Relaxed structures from a DFT study of a free-standing (010) film of 6 cation layers cut from polar orthorhombic (Pca21) HfO2; polar axis c, with 1 NH3 taken up on each face per 26 Å² cell

They can include metastable forms, forms that only their symmetry keeps from distorting, and reference structures, such as a clean host or a free molecule. Many lattices were held, and may come from another functional. Learned potentials proposed many of the starting structures, and made any amorphous part.

A film (6 H, 12 Hf, 2 N and 24 O atoms), relaxed in r2SCAN+rVV10:
44
Lattice="5.0381 0 0 0 5.2247 0 0 0 31.8" pbc="T T F"
H 1.306 4.793 6.998
H 2.802 4.829 7.678
N 1.848 4.476 7.793
H 1.843 3.445 7.869
O 4.511 0.85 8.768
O 2.018 1.903 8.81
Hf 1.173 0.325 9.707
Hf 3.682 2.29 9.873
O 4.988 3.82 10.59
O 2.465 4.019 10.648
O 2.494 1.267 11.204
O 5.017 1.312 11.223
Hf 1.233 2.826 12.046
Hf 3.759 4.995 12.054
O 3.117 3.252 12.998
O 0.585 4.538 13.007
O 3.134 0.637 13.794
O 0.623 1.942 13.796
Hf 1.263 0.173 14.742
Hf 3.784 2.408 14.741
O 5.035 3.844 15.68
O 2.517 3.958 15.677
O 5.035 1.231 16.118
O 2.517 1.345 16.121
Hf 1.264 2.785 17.056
Hf 3.784 5.02 17.056
O 3.135 3.249 18.004
O 0.624 4.554 18.002
O 3.119 0.639 18.8
O 0.587 1.925 18.79
Hf 3.761 2.382 19.744
Hf 1.235 0.214 19.751
O 2.496 3.879 20.593
O 5.019 3.924 20.575
O 2.468 1.406 21.15
O 4.991 1.207 21.208
Hf 3.684 4.902 21.925
Hf 1.175 2.937 22.091
O 4.515 3.463 23.03
O 2.022 4.514 22.988
H 1.85 0.833 23.927
N 1.857 1.864 24.003
H 2.811 2.216 24.112
H 1.319 2.181 24.802

A film (6 H, 12 Hf, 2 N and 24 O atoms), relaxed in r2SCAN+rVV10:
44
Lattice="5.0381 0 0 0 5.2247 0 0 0 31.7" pbc="T T F"
H 1.394 4.627 6.976
H 4.861 4.715 7.427
N 0.739 4.362 7.703
H 0.698 3.331 7.823
O 2.895 0.911 8.65
O 0.351 1.84 8.692
Hf 1.26 0.311 9.612
Hf 3.777 2.288 9.793
O 2.514 3.906 10.498
O 5.03 3.901 10.57
O 2.444 1.268 11.137
O 4.972 1.282 11.126
Hf 1.233 2.822 11.97
Hf 3.75 4.986 11.972
O 3.101 3.258 12.922
O 0.581 4.541 12.95
O 3.139 0.642 13.721
O 0.613 1.939 13.708
Hf 1.266 0.176 14.669
Hf 3.786 2.411 14.667
O 0 3.845 15.609
O 2.521 3.964 15.604
O 0.001 1.237 16.041
O 2.522 1.355 16.049
Hf 1.268 2.792 16.984
Hf 3.789 5.026 16.984
O 3.139 3.257 17.932
O 0.628 4.562 17.929
O 3.123 0.647 18.727
O 0.59 1.933 18.718
Hf 1.239 0.221 19.679
Hf 3.764 2.39 19.672
O 2.499 3.887 20.522
O 5.023 3.932 20.503
O 4.995 1.214 21.136
O 2.472 1.414 21.078
Hf 3.688 4.91 21.853
Hf 1.179 2.944 22.019
O 2.027 4.52 22.918
O 4.52 3.473 22.959
H 1.838 0.833 23.854
N 1.839 1.865 23.934
H 2.791 2.218 24.065
H 1.286 2.176 24.724
